Formula; Space group; System; Method; Remark; Conductance per unit width in the ballistic limit (Fermi energy shifted by -0.2 eV) [G₀/nm]; Conductance per unit width in the ballistic limit (Fermi energy shifted by -0.1 eV) [G₀/nm]; Conductance per unit width in the ballistic limit (Fermi energy shifted by +0.1 eV) [G₀/nm]; Conductance per unit width in the ballistic limit (Fermi energy shifted by +0.2 eV) [G₀/nm]
NbAs; I41md; free-standing 0.59 nm thick (001) film, 4 atomic layers, unlike faces with the top one Nb-terminated, with 8.3 O atoms/nm² adsorbed in an ordered layer on the top face, 300 K, current along the more conductive in-plane <100> axis; DFT (r2SCAN); not checked against measurements; 2.73; 3.25; 3.77; 3.81